Computed values

According to HSE06 ΔSCF, an Al atom (bonded to 4 O at 1.70 to 1.83 Å; 2.5 Å from the defect's centre; 4.5 Å into the amorphous Al2O3 from the interface at the Ga face (0001) of Al0.25Ga0.75N) at interstitial H (charge -1; 3.4 Å into the amorphous Al2O3 from the interface at the Ga face (0001) of Al0.25Ga0.75N) in a stack of Al2O3 on (0001) Al0.25Ga0.75N (remark: atoms' shifts narrowly missed their lab check; one small model of the interface; the glass has partly ordered; the frozen core made Al's shifts 12% off in test molecules; includes this model's interface dipole) has an Al 2p CLS vs. the mean BE in the defect-free Al0.25Ga0.75N interior of 0.45 eV.
At the r2SCAN+rVV10 on rescaled r2SCAN geometries level, N trapped at a vacancy of Mo in Mo3Si (Pm-3n) (N next to 1 Si and 3 Mo, including the vacancy's formation, N taken from N2 gas, removed Mo referred to the pure element) (remark: not checked against measurements) shows a solution energy without ZPE correction of 2.78 eV and a dissolution energy with r2SCAN zero-point correction of 2.78 eV.
According to rev-vdW-DF2, the band of the Al-Cl stretch of Cl bonded to Al and Mo (the higher in wavenumber of 2 such; 2 modes per cell) at the reacting site after the step MoCl4* → MoCl3* + Cl* (earlier: MoCl5 dissociates at its bond to Cl) on bare Al(111) (1.1 nm² cell) (remark: such values missed their lab check in r2SCAN+rVV10; the product may have lower forms) has an intensity-weighted band centre (harmonic) of 424 cm^-1.
According to DD-r2SCAN, Be on Al's site in alpha-Al2O3 (R-3c) (net spin 2 μB at charge +1 and 1 μB at charge 0) (remark: such values missed their lab check) has an E_rel (q = +1, from the q = 0 geometry) of 1.52 eV, a Huang–Rhys factor in charge state +1, starting from the geometry of charge state 0 of 22, an effective mode energy in charge state +1, one-dimensional +1/0 configuration coordinate of 62 meV, an E_rel (q = 0, from the q = +1 geometry) of 1.61 eV, a Huang–Rhys factor in charge state 0, starting from the geometry of charge state +1 of 22 and an effective mode energy in charge state 0, one-dimensional +1/0 configuration coordinate of 66 meV.
According to RPBE//r2SCAN+rVV10, initially bare Rh(111), after adsorbing 8.0 N per nm² (0.75 nm² cell) (remark: r2SCAN+rVV10 missed its lab check on level shifts; r2SCAN+rVV10's magnetism here may be an artefact) has an E_vac − EF of 5.77 eV and a change in surface work function compared with the surface before modification of 0.78 eV.
At the HSE06-D3(BJ)//r2SCAN+rVV10 level, the etch step XeF2(g) → F (held as an anion, near the surface but with no covalent bond to it) + F (on 3 Mo) + Xe (near the surface, with no covalent bond to it) (XeF2 breaking its Xe-F bond) on monolayer MoS2 with one in 16 top-layer S atoms missing (cell area 1.40 nm²) (remark: its electronic state is in doubt; its k-points omit Γ, so the gap may be too wide) shows a computed band gap of the thin slab with adsorbed products, including surface states of 0.37 eV.
According to PBEsol on HSE06 geometries, an O vacancy (charge 0; 0.8 Å into the monoclinic HfO2 from the interface; nearest its centre are Hf at 1.7 Å, Hf at 1.8 Å and O at 2.5 Å) in a stack of monoclinic HfO2(001) slab supported on non-crystalline SiO2 (remark: atoms' shifts narrowly missed their lab check; one small model of the interface) has a defect-induced O 1s BE shift in the initial-state approximation (one atom, 3.0 Å from the defect center) of 0.07 eV, an initial-state O 1s core-electron binding energy shift (ΔCEBE) induced by the defect on one atom lying 3.1 Å from its centre, the 3rd of 3 classes at that radius from highest to lowest value of -0.01 eV, a defect-induced O 1s XPS binding energy shift in the initial-state approximation for an atom located 3.1 Å from the center of the defect, ranked 2nd of the 3 types there in descending order of value of 0.05 eV, a defect-induced initial-state O 1s binding-energy shift for one atom 3.1 Å from the defect center (highest value among 3 site types at that distance) of 0.11 eV, a defect-induced Hf 4f BE shift in the initial-state approximation (one atom, 3.5 Å from the defect center) of -0.02 eV and a defect-induced O 1s BE shift in the initial-state approximation (one atom, 3.6 Å from the defect center) of -0.09 eV.
At the LAK ΔSCF on r2SCAN geometries level, a Zn atom (neighbours O at 1.91, 1.95 and 2.08 Å; H at 1.71 Å; nearest metal Zn at 2.58 Å; 1.71 Å from the defect) at an O vacancy holding two H (charge 0; as two H on metals; the missing O was bonded to 4 Zn; nearest metals Zn at 1.8 Å, Zn at 2.1 Å, Zn at 2.4 Å, Zn at 2.8 Å and Ga at 3.4 Å) in a-InGaZnO (In:Ga:Zn = 1:3:6) (remark: not checked against measurements; a learned potential made the glass) shows a Zn 2p binding energy relative to the average for zinc in the defect-free film of 0.12 eV.
At the rev-vdW-DF2 level, the reaction SiH2I2* → SiH2I* + I* on Si-terminated NiSi2(111) precovered with 15.6 Ni per nm² (1.15 nm² cell) (remark: this method missed its lab check on clean surfaces' barriers; an adsorbed state may be short-lived; it may split as it lands) shows an activation energy (Ea) relative to the adsorbed reactant state of 0.05 eV.
According to r²SCAN, Mn diffusion along the coincidence interface of Cu(111) with C-terminated 3C-SiC(-1-1-1) (13:9 supercell match, relative rotation 13.9°, with the strain (-1.4% and -1.4%) applied to SiC) (remark: this method missed its lab check; an idealized interface) has an activation enthalpy of diffusion in the [-101] direction, including any defect formation enthalpy of 1.24 eV, an activation enthalpy of diffusion in the [1-21] direction, including any defect formation enthalpy of 1.24 eV, an activation energy difference relative to bulk diffusion, along the easiest direction of -0.65 eV and a Qgb − Qv + E_seg (minimum over directions, E_seg < 0 for segregation) of -1.37 eV.
At the r2SCAN ΔSCF level, a Ga atom (neighbours O at 1.83, 1.86 and 1.88 Å; H at 1.57 Å; nearest metal In at 3.05 Å; 1.57 Å from the defect) at an O vacancy with one H 3.2 Å away (charge -1; as H on metal; the missing O was bonded to 1 In, 1 Ga and 1 Zn; the metals nearest to the vacant site are In at 1.7 Å, In at 2.0 Å, In at 2.3 Å, Zn at 2.3 Å and Zn at 3.7 Å) in a-InGaZnO (In:Ga:Zn = 5:1:6) (remark: not checked against measurements; a learned potential made the glass; the structure isn't a minimum in HSE06; metals trap two of the electrons, and in HSE06 such forms are almost never as stable as charge +1; without the cell's charged background, about 0.2 eV higher per unit of positive charge) shows a Ga 2p binding energy relative to the average for gallium in the defect-free film of 0.00 eV.
According to optB86b-vdW on r2SCAN geometries, a Ta-for-Mo substitution (Ta_Mo) in Mo3Al (Pm-3n) (chemical potentials bounded by the elemental phases or spontaneous vacancy formation, competing compounds not considered) (remark: not checked against measurements) has a dissolution energy of Ta from bulk Ta (Mo-rich) of -0.10 eV and a dissolution energy of Ta from bulk Ta (Al-rich) of -0.40 eV.